DFT results

Calculations on an O atom (bonded to 2 In and 1 Ga; 2.72 Å from the defect) at an O vacancy holding one H (charge +1; as H on metal; the missing O was bonded to 1 In, 1 Ga and 1 Zn; nearest metals Zn at 1.8 Å, Ga at 2.2 Å, In at 2.2 Å, Ga at 3.2 Å and Zn at 3.7 Å) in amorphous InGaZnO4 with a low mass density of 4.75 g cm⁻³ with HSE06 on r2SCAN geometries (remark: such values missed their lab check; a learned potential made the glass) yield a ¹⁷O quadrupolar coupling constant C_Q of 4.40 MHz.